| Compound | Theory | Remark | Result |
|---|---|---|---|
| vacancy of B beside an adatom of H in free-standing monolayer h-BN | HSE06 | a lower bound, as the guest's own compounds aren't counted; not checked against measurements | neutral-state formation energy, B-rich, relative to H2 gas for H 7.63 eV; neutral-state formation energy, N-rich, relative to H2 gas for H 4.96 eV |
| Ag on Pt's site in free-standing monolayer 1T-PtSe2 | HSE06 | a hybrid suits the metal reservoir poorly; not checked against measurements | formation energy when neutral (from fcc Ag and fcc Pt) 3.04 eV |